r2SCAN predicts that orthorhombic V3Nb2B6 (Cmmm) has a Nb 4d contribution to N(E_F) in states per eV per Nb atom of 0.39, a V 3d contribution to N(E_F) in states per eV per V atom of 0.83 and a B 2p contribution to N(E_F) in states per eV per B atom of 0.053.
r2SCAN gives hexagonal AuCuIrMg3Y3 (P-6) an Y 4d contribution to N(E_F) in states per eV per Y atom of 1.42, an Ir 5d contribution to N(E_F) in states per eV per Ir atom of 0.37, a Cu 3d contribution to N(E_F) in states per eV per Cu atom of 0.096 and an Au 5d contribution to N(E_F) in states per eV per Au atom of 0.077.